Calculated properties

Q: What does HSE06@PBE give for LaPb2TaO6 [C2/m] (+3% biaxial strain in the (001) plane)?
A: The calculated smallest valence-to-conduction band gap at the same k-point is 3.001 eV.

Q: What does GLLB-SC give for ordered CdS0.5Se0.5 [P3m1]?
A: The calculated smallest valence-to-conduction band gap at the same k-point is 1.645 eV.